DFT results

Within rev-vdW-DF2//r²SCAN+rVV10, the reaction 1/2 Cl2(g) → Cl(surface) on Cl-covered buckled-dimer Si$_{0.5}$Ge$_{0.5}$(100)-p(2×2) (1.6 Cl per nm², starting from the bare surface) (cell area 1.23 nm²) (remark: r2SCAN+rVV10 missed its lab check on metals; one random arrangement of the alloy) is found to have a ΔE$_r$ averaged over coverage from 0 to this value of -2.33 eV. Within r²SCAN+rVV10, the reaction 1/2 S2(g) → S(surface) on initially bare Ag(111), after adsorbing 3.5 S per nm² (0.86 nm² cell) (remark: this method missed its lab check) is found to have a ΔE$_r$ averaged over coverage from 0 to this value of -1.43 eV and an average reaction energy from 1.2 per nm² to this coverage of -1.39 eV. Within rev-vdW-DF2//r²SCAN+rVV10, the reaction H2S(g) → S(surface) + H2(g) on 4H-SiC(11$\bar{2}$0) with 3.7 S per nm² adsorbed onto the initially bare surface (cell area 1.07 nm²) (remark: r2SCAN+rVV10 missed its lab check on metals) is found to have a ΔE$_r$ averaged over coverage from 0 to this value of -1.64 eV. Within RPBE//r²SCAN+rVV10, the reaction HF(g) → F(surface) + 1/2 H2(g) on F-covered Cu(100) at a coverage of 23.7 F atoms/nm², starting from the clean surface (cell area 1.01 nm²) (remark: r2SCAN+rVV10 missed its lab check; a rebuilt layer, which a real surface needn't reach) is found to have a ΔE$_r$ averaged over coverage from 0 to this value of 0.48 eV. Within r²SCAN+rVV10, the reaction HF(g) → HF(surface, split or whole) on initially bare hexagonal La2O3(0001), after adsorbing 5.8 HF per nm² (1.20 nm² cell) (remark: not checked against measurements; a rebuilt layer, which a real surface needn't reach) is found to have a ΔE$_r$ averaged over coverage from 0 to this value of -2.57 eV and an average reaction energy from 3.3 per nm² to this coverage of -2.90 eV. Within rev-vdW-DF2//r²SCAN+rVV10, the reaction 1/2 I2(g) → I(surface) on I-covered W(110) at a coverage of 4.7 I atoms/nm², starting from the clean surface (cell area 0.85 nm²) (remark: r2SCAN+rVV10 missed its lab check) is found to have a ΔE$_r$ averaged over coverage from 0 to this value of -2.48 eV and an average reaction energy from 3.5 per nm² to this coverage of -2.49 eV. The reaction NH3(g) → N(surface) + 3/2 H2(g) on N-covered Mo(211) at a coverage of 6.2 N atoms/nm², starting from the clean surface (cell area 0.97 nm²) was studied in r²SCAN+rVV10 (remark: this method missed its lab check; r2SCAN+rVV10's magnetism here may be an artefact), where its ΔE$_r$ averaged over coverage from 0 to this value equals -0.70 eV. Within r²SCAN+rVV10, the reaction H2O(g) → O(surface) + H2(g) on Cl-terminated Ge(100)-(2×1) (one Cl on each dimer atom) after adsorption of 3.1 O per nm² (cell area 1.28 nm²) (remark: this method missed its lab check on metals; a rebuilt layer, which a real surface needn't reach) is found to have a ΔE$_r$ averaged over coverage from 0 to this value of 0.00 eV.